The (101) surface plane of Hf₂₄MnSi₁₅ (#44) was studied in r2SCAN meta-GGA, where its surface energy equals 2.29 J/m2.
The (011) surface plane of Zr₂Al₃ (#43) was studied in r2SCAN+rVV10, where its surface energy equals 2.18 J/m2.
The (111) surface plane of LuRh₃B (#221) was studied in r2SCAN meta-GGA, where its surface energy equals 2.31 J/m2.
Within r2SCAN meta-GGA, the (113) surface plane of Mn₄Si₇ (#116) (remark: may be polar) is found to have a surface energy of 1.95 J/m2.
The (001) surface plane of strontium nickel molybdate (#87) was studied in r2SCAN+U+rVV10, where its surface energy equals 1.45 J/m2.
Within r2SCAN meta-GGA, the (001) surface plane of La₁₇LuSc₆O₃₆ (#1) (remark: may be polar) is found to have a surface energy of 1.22 J/m2.
The (100) surface plane of In₅As₃Se₃ (#25) was studied in r2SCAN+rVV10, where its surface energy equals 0.60 J/m2.
Within r2SCAN meta-GGA, the (0001) surface plane of Pt₂InSe₃ (#164) is found to have a surface energy of 0.16 J/m2.
Within r2SCAN meta-GGA, the (101) surface of Ag2SiP2 (I-42d) is found to have a surface energy of 0.71 J/m2.
Within r2SCAN+D4, the (20-1) surface plane of Po₂TeSe₆ (#12) is found to have a surface energy of 0.13 J/m2.
The (001) surface plane of YMoO₃ (#62) was studied in r2SCAN+U, where its surface energy equals 1.70 J/m2.
Within r2SCAN meta-GGA, the (310) surface plane of Fe₂Co₁₃ (#12) is found to have a surface energy of 2.67 J/m2.
Within r2SCAN meta-GGA, the (201) surface of CeRuB2 (Pnma) is found to have a surface energy of 2.14 J/m2.
Within r2SCAN meta-GGA, the (111) surface of MgP4 (P21/c) (remark: may be polar) is found to have a surface energy of 0.82 J/m2.
The (102) surface plane of Ga₁₆Al₁₅BAs₃₂ (#121) was studied in r2SCAN meta-GGA, where its surface energy equals 1.00 J/m2.
Within r2SCAN+rVV10, the (10-1) surface plane of InTe₅ (#8) (remark: perhaps lowered by a distortion) is found to have a surface energy of 0.28 J/m2.
The (001) surface plane of Y₂MgCu₂ (#127) was studied in r2SCAN meta-GGA, where its surface energy equals 1.20 J/m2.
The (10-11) surface plane of tristrontium aluminate (#148) was studied in r2SCAN meta-GGA, where its surface energy equals 1.09 J/m2.
Within r2SCAN meta-GGA, the (021) surface plane of Ag₅Au₂Al (#55) is found to have a surface energy of 1.04 J/m2.
The (111) surface plane of InGaN₂ (#122) was studied in r2SCAN+rVV10 (remark: may be polar), where its surface energy equals 2.38 J/m2.
The (101) surface of Mg3Hg2Se5 (I-4m2) was studied in r2SCAN+rVV10 (remark: may be polar), where its surface energy equals 0.55 J/m2.
The (112) surface plane of Pb₃Sn (#115) was studied in r2SCAN+rVV10, where its surface energy equals 0.32 J/m2.
The (010) surface plane of Mg₈Hg₄Zn₄SeS₁₅ (#8) was studied in r2SCAN meta-GGA (remark: perhaps lowered by a distortion), where its surface energy equals 0.78 J/m2.
The (041) surface plane of EuAuHg₂ (#63) was studied in r2SCAN meta-GGA, where its surface energy equals 0.57 J/m2.